Calculated properties

crystal, symmetry, system, measured, functional, remark, mean electron effective mass [electron masses]
Cd3STe2, No. 44, -1% (001) biaxial strain, -, LDA, -, 0.06
CdI3, No. 5, +0.8% (100) biaxial strain, -, PBEsol, doubtful, 0.68
K2PdTe2, No. 36, -, -, LDA, -, 0.47
N, No. 12, under an applied pressure of 2 GPa, -, HSE06+D3, -, 1.61
Kr, No. 225, under an applied pressure of 4 GPa, "Kr (solid, Fm-3m) at ambient pressure: electron mass 0.5 m_e (from Wannier series of methyl iodide impurity, impurity absorption spectra)", rVV10, -, 0.35
Al2CdO4, No. 74, -, -, r2SCAN, -, 0.32
C2H6Zn, No. 14, -, -, r²SCAN+rVV10, -, 1.03
Mg5STe5Zn, No. 156, -, -, r²SCAN-L, -, 0.21
NO2PbTa, No. 99, -, -, PBEsol, doubtful, 0.50
N9P, No. 148, -, -, r²SCAN+rVV10, -, 1.82
InN2Sc, No. 8, -, -, r2SCAN, doubtful, 0.39
ScSeTe, No. 2, -, -, r2SCAN, -, 0.47
AsCsO2, No. 152, -, -, rMS-RPBEl, -, 2.08
KBaP, F-43m, -, -, LAK, -, 0.29
NaBrF6, R-3m, -, -, r2SCAN, -, 2.62
RbK7O4, Imm2, -, -, PBEsol, -, 0.36
wakefieldite (O4VY), -, -, -, MGGAC, -, 1.25
C38H22, No. 14, under an applied pressure of 1 GPa, -, r²SCAN+D3(BJ), doubtful: two programs disagree under rVV10, 2.83
dimorphite (As4S3), Pnma, at 2 GPa, -, rev-vdW-DF2, -, 0.70
Ga2Al4P3Sb3, P-4m2, -, -, rMGGAC, -, 0.26
PtSi2O4, P21/c, -1% uniaxial strain along [100], -, rev-vdW-DF2, -, 0.67
BaSnF6, Fm-3m, "+1.6% biaxial strain in the (111) plane, other dimensions held", -, PBEsol, -, 0.74
Pb3S2Te, No. 15, -, -, PBEsol, doubtful, 0.13
C6H10Cl4N4Pt, P-1, at 1 GPa, -, rVV10, -, 2.46